formula	space group	case	functional	remark	result
rhombohedral VSiC2	R3m, rhombohedral	constrained to the MoSiC2 lattice	HSE06	-	theoretical band gap 0.00 eV
arsenopyrite iron arsenic sulfide	-	at a pressure of 4.5 GPa	PET-OMAD-S (machine-learned potential)	-	shear modulus (VRH average) 117.7 GPa; Young's modulus E in the Hill approximation 286.7 GPa; ν (Hill average) 0.218; speed of sound (longitudinal, polycrystalline) 6.995 km s⁻¹; transverse acoustic velocity vT in polycrystalline form 4.201 km s⁻¹; θD from elastic constants 580.8 K
trigonal Ga2VTi3N2	P3m1, trigonal	-	r2SCAN	-	formation energy from the elements -1.21 eV/atom
pyrochlore V2Lu2O7	Fd-3m, cubic	-1.2% [110] uniaxial strain	PBEsol	-	minimum optical phonon frequency ω_min at the Γ point (imaginary modes negative) -316.4 1/cm
orthorhombic RbO2Cl	Cmcm, orthorhombic	+5.4% shear, axes [001] and [100]	PBEsol+D3(BJ)	-	mean clamped-ion dielectric constant 2.709; static refractive index n(0) averaged over directions 1.646
chalcopyrite magnesium silicon arsenide	-	(110)-plane biaxial strain: -3%	PBEsol	-	minimum optical phonon frequency ω_min at the Γ point (imaginary modes negative) 62.63 1/cm; average κL at 300 K 7.263 W/mK; lattice thermal conductivity κ⊥ (normal to c) at 300 K 7.660 W/mK; κph ∥ c at 300 K 6.470 W/mK; isotropic average of the lattice thermal conductivity tensor at 300 K in the absence of isotopic disorder 7.334 W/mK
tetragonal CoCeGe3	I4mm, tetragonal	+1% [100] uniaxial strain	r2SCAN-L	-	near-Fermi-level density of states (DOS, window half-width ≈ 0.2 eV) 1.280 states/eV per atom
orthorhombic V3TaN4	Cmm2, orthorhombic	constrained to the TaNb3N4 lattice	HSE06	-	theoretical band gap 0.00 eV
tetragonal ordered Mg0.25Cd0.25Zn0.5O	P-42m, tetragonal	-	PBEsol	-	C13 115.7 GPa; C33 146.4 GPa; C44 50.41 GPa; ν (Hill average) 0.382; speed of sound (longitudinal, polycrystalline) 5.623 km s⁻¹; transverse acoustic velocity vT in polycrystalline form 2.457 km s⁻¹
cubic IrTaSi	F-43m, cubic	-	PET-MAD-S 1.6 (machine-learned potential)	-	bulk modulus B 208 GPa
orthorhombic Al2Co3Ge2	Immm, orthorhombic	(100)-plane biaxial strain: -1%	r2SCAN	-	minimum optical phonon frequency ω_min at the Γ point (imaginary modes negative) 120.1 1/cm
tetragonal MoTa2Hf	P4/mmm, tetragonal	constrained to the TiTa2Mo lattice	r2SCAN	-	ρ(300 K) 20.0 uOhm cm
tetragonal SnRh2Mn	I4/mmm, tetragonal	-	PBEsol	-	bulk modulus B 196 GPa
monoclinic SnVS3Se	Pm, monoclinic	-	r2SCAN+D3(BJ)	-	net magnetization 0.16 μB/atom
cubic Cu7Ge	Fm-3m, cubic	-	PBEsol	-	minimum optical phonon frequency ω_min at the Γ point (imaginary modes negative) 100.2 1/cm; EPC constant λ 0.183; electron mean free path at 300 K 20.65 nm
Zr3TiSi4	Cm	-	PBEsol	doubtful: it relaxed to a cell whose proportions differ from the given one's by over 8%	bulk modulus B 151 GPa